Computed values

* 4H-SiC(000-1), with one H on each top C atom, after replacing 12.2 H per nm² by Cl, removal of one surface atom as SiCl4(g), 0.98 nm² cell: r²SCAN+rVV10 (remark: not checked against measurements; a rebuilt layer, which a real surface needn't reach; an upper bound; on the hexagonally stacked one of this polytype's two terraces) E_removal (easiest site found, any ligands from the surface) 5.84 eV
* Si(111) terminated with 1 ML H (one per top Si atom) and carrying an extra 3.5 H/nm², removal of one surface atom as SiH3(g), cell area 1.15 nm²: RPBE//r²SCAN+rVV10 (remark: not checked against measurements; a rebuilt layer, which a real surface needn't reach; an upper bound) E_removal (easiest site found, any ligands from the surface) 2.64 eV
* restructured clean β-Ga₂O₃(010) after a surface uptake of 7.3 HBr nm⁻², removal of one surface atom as GaBr3(g), cell area 1.37 nm²: RPBE//r²SCAN+rVV10 (remark: not checked against measurements; a rebuilt layer, which a real surface needn't reach; an upper bound) E_removal (easiest site found, any ligands from the surface) 0.02 eV
* GaN(0001) with 75% of the surface Ga atoms terminated by OH and 25% by H₂O, after adsorption of 5.7 HCl/nm², removal of one surface atom as NH3(g), cell area 1.05 nm²: HSE06//r²SCAN+rVV10 (remark: not checked against measurements; a rebuilt layer, which a real surface needn't reach; an upper bound; the polar slab has an unscreened field; the starting surface has a lower form) E_removal (easiest site found, any ligands from the surface) 1.27 eV
* O-adsorbed Pd(111) (θ = 15.3 O/nm², initially adsorbate-free surface), removal of one surface atom as PdO(g), cell area 0.79 nm²: rev-vdW-DF2//r²SCAN+rVV10 (remark: not checked against measurements; a rebuilt layer, which a real surface needn't reach; an upper bound; its electronic state is in doubt; r2SCAN+rVV10's magnetism here may be an artefact) E_removal (easiest site found, any ligands from the surface) 4.69 eV
* pristine p(2×2)-reconstructed Si₀.₅Ge₀.₅(100) slab with tilted dimers after Br adsorption at 9.8 per nm², removal of one surface atom as SiBr3(g), cell area 1.23 nm²: RPBE//r²SCAN+rVV10 (remark: not checked against measurements; a rebuilt layer, which a real surface needn't reach; an upper bound; one random arrangement of the alloy) E_removal (easiest site found, any ligands from the surface) 1.46 eV
* HF-adsorbed rutile SnO₂(110) (surface density 3.1 HF nm⁻², no preadsorbed species), removal of one surface atom as SnF4(g), cell area 1.29 nm²: rev-vdW-DF2//r²SCAN+rVV10 (remark: not checked against measurements; an upper bound; sensitive to the slab's thickness) E_removal (easiest site found, any ligands from the surface) 7.53 eV
* structurally rearranged fluorine-bearing amorphous SiO₂ that has adsorbed 4.1 HF molecules per square nanometer, removal of one surface atom as SiF4(g), cell area 1.45 nm²: RPBE//r²SCAN+rVV10 (remark: not checked against measurements; a rebuilt layer, which a real surface needn't reach; an upper bound; one patch of a glass that a learned potential made) E_removal (easiest site found, any ligands from the surface) 1.19 eV
* initially bare ZrN(100) after substitution of 2.4 N per nm², each by 3 Cl, removal of one surface atom as ZrCl(g), cell area 0.84 nm²: RPBE//r²SCAN+rVV10 (remark: not checked against measurements; an upper bound) E_removal (easiest site found, any ligands from the surface) 6.39 eV
* bare m-ZrO₂(001) in a rearranged geometry after 1:2 exchange of oxygen for chlorine at 2.8 O sites/nm², removal of one surface atom as ZrCl4(g), cell area 1.07 nm²: RPBE//r²SCAN+rVV10 (remark: not checked against measurements; a rebuilt layer, which a real surface needn't reach; an upper bound) E_removal (easiest site found, any ligands from the surface) 1.70 eV
* initially bare Ag(111), after adsorbing 4.6 Br per nm², removal of one surface atom as AgBr(g), 0.86 nm² cell: rev-vdW-DF2//r²SCAN+rVV10 (remark: not checked against measurements; an upper bound) E_removal (easiest site found, any ligands from the surface) 3.24 eV
* C54-type TiSi₂(001), clean and reconstructed, after S adsorption at 5.1 nm⁻², removal of one surface atom as Ti(g), cell area 1.57 nm²: RPBE//r²SCAN+rVV10 (remark: not checked against measurements; a rebuilt layer, which a real surface needn't reach; an upper bound) E_removal (easiest site found, any ligands from the surface) 6.22 eV
* initially bare amorphous Al₂O₃ surface after substitution of 2 Br for each of 5.4 O atoms per nm², removal of one surface atom as AlBr3(g), cell area 1.11 nm²: RPBE//r²SCAN+rVV10 (remark: not checked against measurements; a rebuilt layer, which a real surface needn't reach; an upper bound; one patch of a glass that a learned potential made; the slab may be too thin) E_removal (easiest site found, any ligands from the surface) 0.15 eV
* initially bare amorphous InGaZnO₄ surface after substitution of 2 Cl for each of 6.0 O atoms per nm², removal of one surface atom as ZnCl2(g), cell area 1.16 nm²: HSE06//r²SCAN+rVV10 (remark: not checked against measurements; a rebuilt layer, which a real surface needn't reach; an upper bound; one patch of a glass that a learned potential made) E_removal (easiest site found, any ligands from the surface) 1.63 eV
* initially bare NiSi(010), in the setting Pnma, whose b is the shortest axis, after adsorbing 3.5 O per nm², removal of one surface atom as SiO(g), 1.13 nm² cell: rev-vdW-DF2//r²SCAN+rVV10 (remark: not checked against measurements; a rebuilt layer, which a real surface needn't reach; an upper bound; the starting surface has a lower form) E_removal (easiest site found, any ligands from the surface) 4.12 eV
* initially bare Ir(100), after adsorbing 13.6 F per nm², removal of one surface atom as IrF(g), 1.18 nm² cell: RPBE//r²SCAN+rVV10 (remark: not checked against measurements; an upper bound) E_removal (easiest site found, any ligands from the surface) 5.07 eV
* initially bare InP(110), after adsorbing 5.4 I per nm², removal of one surface atom as InI3(g), 1.47 nm² cell: RPBE//r²SCAN+rVV10 (remark: not checked against measurements; a rebuilt layer, which a real surface needn't reach; an upper bound) E_removal (easiest site found, any ligands from the surface) 1.72 eV
* HCl/GaAs(110) (8.9 molecules nm⁻² adsorbed on the clean surface), removal of one surface atom as AsCl3(g), cell area 1.35 nm²: RPBE//r²SCAN+rVV10 (remark: not checked against measurements; a rebuilt layer, which a real surface needn't reach; an upper bound) E_removal (easiest site found, any ligands from the surface) 3.11 eV
* Ge(110) terminated with 1 ML H (one per top Ge atom) and carrying an extra 1.5 H/nm², removal of one surface atom as GeH2(g), cell area 1.36 nm²: RPBE//r²SCAN+rVV10 (remark: not checked against measurements; a rebuilt layer, which a real surface needn't reach; an upper bound) E_removal (easiest site found, any ligands from the surface) 2.90 eV
* Br-substituted β-Si₃N₄(101̄0) (2.3 N nm⁻² removed from the bare surface, 3 Br added per N removed), removal of one surface atom as SiBr4(g), cell area 1.32 nm²: r²SCAN+rVV10 (remark: not checked against measurements; a rebuilt layer, which a real surface needn't reach; an upper bound) E_removal (easiest site found, any ligands from the surface) 6.97 eV
* initially bare tetragonal SrTiO3(001), SrO-ended, after replacing 0.8 O per nm² by 2 F each, removal of one surface atom as SrF2(g), 1.21 nm² cell: HSE06//r²SCAN+rVV10 (remark: not checked against measurements; an upper bound) E_removal (easiest site found, any ligands from the surface) 4.91 eV
* Br-adsorbed W(110) (θ = 7.1 Br/nm², initially adsorbate-free surface), removal of one surface atom as WBr4(g), cell area 0.85 nm²: RPBE//r²SCAN+rVV10 (remark: not checked against measurements; an upper bound) E_removal (easiest site found, any ligands from the surface) 6.68 eV
* Br-adsorbed Al(100) (θ = 3.1 Br/nm², initially adsorbate-free surface), removal of one surface atom as AlBr(g), cell area 1.27 nm²: rev-vdW-DF2//r²SCAN+rVV10 (remark: not checked against measurements; a rebuilt layer, which a real surface needn't reach; an upper bound) E_removal (easiest site found, any ligands from the surface) 1.84 eV
* HCl/AlN(101̄0) (9.7 molecules nm⁻² adsorbed on the clean surface), removal of one surface atom as AlCl3(g), cell area 0.93 nm²: RPBE//r²SCAN+rVV10 (remark: not checked against measurements; a rebuilt layer, which a real surface needn't reach; an upper bound) E_removal (easiest site found, any ligands from the surface) -0.12 eV
* I-adsorbed Ru(0001) (θ = 7.9 I/nm², initially adsorbate-free surface), removal of one surface atom as RuI4(g), cell area 0.76 nm²: r²SCAN+rVV10 (remark: not checked against measurements; an upper bound) E_removal (easiest site found, any ligands from the surface) 7.11 eV
* HBr/Cu₂O(111) (9.7 molecules nm⁻² adsorbed on the clean surface), removal of one surface atom as CuBr(g), cell area 1.24 nm²: r²SCAN+rVV10 (remark: not checked against measurements; a rebuilt layer, which a real surface needn't reach; an upper bound) E_removal (easiest site found, any ligands from the surface) 2.85 eV
* fluorinated (001) surface of monoclinic HfO₂, with 7.6 bridging F per nm², after adsorbing 5.7 HF per nm², removal of one surface atom as HfF4(g), cell area 1.05 nm²: rev-vdW-DF2//r²SCAN+rVV10 (remark: not checked against measurements; a rebuilt layer, which a real surface needn't reach; an upper bound; the starting surface has a lower form) E_removal (easiest site found, any ligands from the surface) 3.82 eV
* diamond(111), with one H on each top C atom, after adsorbing 2.3 H per nm², removal of one surface atom as CH(g), 0.88 nm² cell: rev-vdW-DF2//r²SCAN+rVV10 (remark: not checked against measurements; a rebuilt layer, which a real surface needn't reach; an upper bound) E_removal (easiest site found, any ligands from the surface) 10.40 eV
* S-adsorbed Cu(100) (θ = 7.9 S/nm², initially adsorbate-free surface), removal of one surface atom as Cu(g), cell area 1.01 nm²: rev-vdW-DF2//r²SCAN+rVV10 (remark: not checked against measurements; an upper bound) E_removal (easiest site found, any ligands from the surface) 4.24 eV